First-principles data

| compound | method | result |
|---|---|---|
| oxygen chemisorbed on a one-atom-thick cobalt overlayer on the (111) face of nickel at +1 percent strain | RPA (VASP, k points: 12) | adsorption energy ΔE_O at θ = 1/4 ML -2.28 eV |
| atomic oxygen on the Pd(111) surface | r²SCAN (VASP, four layers) | adsorption energy ΔE_O at θ = 1/4 ML -1.59 eV; work function shift at 1/4 ML coverage 0.50 eV |